Computed values

1. a Si dangling bond (backed by three C) with added NH2 near the interface of nitrided SiO2 on the polar faces of 4H-SiC, 0.7 Å into the 4H-SiC from interface 1, the Si face, (0001), of 4H-SiC against nitrided SiO2: r²SCAN (remark: one site in one model; one charge is only metastable; a lower structure may be missing; the passivant also bonds to other atoms; its rebonding leaves an atom further out short of a bond; its depth differs with its charge; the same calculation in HSE06 missed its lab check) +2/0 CTL referenced to the 4H-SiC VBM -0.90 eV